Calculated properties

## RbMnI3 (P-1)
r²SCAN+U+rVV10 shifted to the HSE06 gap results
589 nm refractive index along an indicatrix axis inclined at 40° to a: 1.89
RI at 589 nm (vibration direction 10° from b): 1.91
refractive index at 589 nm at 45° to the c axis: 1.93

## Ca2YSbO6 (R-3)
r²SCAN shifted to the HSE06 gap results
index of refraction at 589 nm for light polarized perpendicular to the c-axis: 1.90
index of refraction along c at a wavelength of 589 nm: 1.87

## Li2TlSbCl6 (R-3)
r²SCAN+rVV10 shifted to the HSE06 gap results
index of refraction at 589 nm for light polarized perpendicular to the c-axis: 2.02
index of refraction along c at a wavelength of 589 nm: 2.04

## Na2USe4 (Cmmm)
r²SCAN+rVV10 shifted to the HSE06 gap results
refractive index n_a at 589 nm: 2.58
b-axis refractive index at 589 nm: 3.20
index of refraction along c at a wavelength of 589 nm: 2.18

## LiCm(CN2)2 (P21/m)
r²SCAN shifted to the HSE06 gap results
b-axis refractive index at 589 nm: 1.89
589 nm refractive index along an indicatrix axis inclined at 33° to a: 2.14
refractive index at 589 nm at 44° to the c axis: 2.37

## Na3V5O14 (P31m)
r²SCAN shifted to the HSE06 gap results
index of refraction at 589 nm for light polarized perpendicular to the c-axis: 2.17
index of refraction along c at a wavelength of 589 nm: 2.06

## LaVF5 (C2/c)
r²SCAN+U shifted to the HSE06 gap results
index of refraction along c at a wavelength of 589 nm: 1.50
b-axis refractive index at 589 nm: 1.51
refractive index along a* (λ = 589 nm): 1.56

## TlHgCrF6 (P312)
r²SCAN+U shifted to the HSE06 gap results
index of refraction at 589 nm for light polarized perpendicular to the c-axis: 1.68
index of refraction along c at a wavelength of 589 nm: 1.63